First-principles data

V_O in a monoclinic-HfO2(010) stack between TiN(001) electrodes, interface #1, 2.0 Å from the electrode's outermost atomic layer, first shell of 3 Hf and 1 Ti, 9.4×10¹³/cm²; r2SCAN meta-GGA (remark: one site in one model; not checked against measurements); defect formation energy for electrons exchanged with the electrode Fermi level, with respect to O2 molecules: 5.74 eV; scavenging energy of this site's O into the electrode onto an inner N site, the displaced N moving towards or into the interface (negative if favorable): 5.83 eV; ΔE_scav for O from this site into a N vacancy already present in the electrode (< 0 favourable): 1.17 eV; E(O moved to nearer interface) − E(O at this site): -0.38 eV
interstitial H in a stack of monoclinic HfO2(001) between TaN(001) electrodes, 1.8 Å from the electrode's outer plane at interface 1, 7.5×10¹³ per cm²; r2SCAN meta-GGA (remark: one site in one model; includes a wider rearrangement of the stack; not checked against measurements); defect formation energy for electrons exchanged with the electrode Fermi level, with respect to H2 molecules: -0.93 eV
interstitial O in a stack of amorphous SiO2 between W(110) electrodes with 1.8 more O per nm², at interface 2, 8.6 Å from the electrode's outer plane, in amorphous SiO2, 8.8×10¹³ per cm²; LAK (remark: one site in one model; a lone defect's would differ; only one void was searched; not checked against measurements); defect formation energy for electrons exchanged with the electrode Fermi level, with respect to O2 molecules: 0.66 eV
silicon substituted for hafnium in a stack of orthorhombic Hf0.5Zr0.5O2 sandwiched between TiN(111) electrodes with 5.6 extra oxygen atoms per square nanometer, 2.0 Å from the electrode's outer plane at interface 1, at a site bonded to 7 O, 6.3×10¹³ per cm²; r2SCAN meta-GGA (remark: one site in one model; the defect moves or rebonds away from this site; not checked against measurements); formation energy with the Fermi level aligned to that of the electrode, using Si and hcp Hf as reference states: 2.88 eV
H_i in an Pt(111)/a-Al2O3/Pt(111) stack, at interface 1, 8.7 Å from the electrode's outer plane, in amorphous Al2O3, 9.9×10¹³ per cm²; r2SCAN meta-GGA (remark: one site in one model; includes a wider rearrangement of the stack; a lone defect's would differ; only one void was searched; not checked against measurements); defect formation energy for electrons exchanged with the electrode Fermi level, with respect to H2 molecules: 0.32 eV
H interstitial in a stack of amorphous ZrO2 between two TiN(001) electrodes, at interface 1, 8.4 Å from the electrode's outer plane, in amorphous ZrO2, 8.6×10¹³ per cm²; r2SCAN meta-GGA (remark: one site in one model; includes a wider rearrangement of the stack; only one void was searched; not checked against measurements); defect formation energy for electrons exchanged with the electrode Fermi level, with respect to H2 molecules: -0.64 eV
Y replacing Al in amorphous Al2O3 between molybdenum (110) electrodes, 2.7 Å from the electrode's outer plane at interface 1, at a site bonded to 4 O, 8.9×10¹³ per cm²; LAK (remark: one site in one model; includes a wider rearrangement of the stack; not checked against measurements); formation energy at the electrode's Fermi level (against hcp Y and fcc Al): -0.80 eV
C_O substitution in the W(110)/amorphous HfO2/W(110) sandwich containing 6.2 extra O per nm², interface #1, 1.0 Å from the electrode's outermost atomic layer, first shell of 1 Hf and 2 W, 8.8×10¹³/cm²; HSE06 hybrid DFT (remark: one site in one model; not checked against measurements); ΔEf at the electrode Fermi energy (reference states: graphite, O2 molecule): 4.03 eV